{"compound": "layer of ethylbenzene adsorbed on the Mo(110) surface", "system": "1.75 nm² cell, PhEt: ethylbenzene", "method": "rev-vdW-DF2", "Φ at 0.6 adsorbates per nm² [eV]": 4.28, "average Bader charge per adsorbate at a coverage of 0.6 nm⁻² [e]": -0.91, "Φ at 1.1 adsorbates per nm² [eV]": 3.90, "average Bader charge per adsorbate at a coverage of 1.1 nm⁻² [e]": -0.98, "Φ at 1.7 adsorbates per nm² [eV]": 3.58, "average Bader charge per adsorbate at a coverage of 1.7 nm⁻² [e]": -1.03}
{"compound": "BH adsorbed on Ir(111)", "system": "cell cross-section 1.03 nm^2", "method": "rev-vdW-DF2", "Φ at 1.0 adsorbates per nm² [eV]": 5.76, "average Bader charge per adsorbate at a coverage of 1.0 nm⁻² [e]": 0.30, "Φ at 3.9 adsorbates per nm² [eV]": 5.79, "average Bader charge per adsorbate at a coverage of 3.9 nm⁻² [e]": 0.32, "Φ at 7.8 adsorbates per nm² [eV]": 5.78, "average Bader charge per adsorbate at a coverage of 7.8 nm⁻² [e]": 0.34}
{"compound": "atomic chlorine on Ni-terminated delta-Ni2Si(100) (axes b < a < c)", "system": "cell cross-section 1.05 nm^2", "method": "rev-vdW-DF2", "Φ at 1.0 adsorbates per nm² [eV]": 5.23, "average Bader charge per adsorbate at a coverage of 1.0 nm⁻² [e]": -0.48, "Φ at 1.9 adsorbates per nm² [eV]": 5.47, "average Bader charge per adsorbate at a coverage of 1.9 nm⁻² [e]": -0.48, "Φ at 3.8 adsorbates per nm² [eV]": 5.83, "average Bader charge per adsorbate at a coverage of 3.8 nm⁻² [e]": -0.45}
{"compound": "an adlayer of NO on Si-terminated HfSi(210) (axes b < c < a)", "system": "1.07 nm² cell", "method": "rev-vdW-DF2", "remark": "at best metastable in rev-vdW-DF2", "Φ at 7.5 adsorbates per nm² [eV]": 6.30, "average Bader charge per adsorbate at a coverage of 7.5 nm⁻² [e]": -1.83}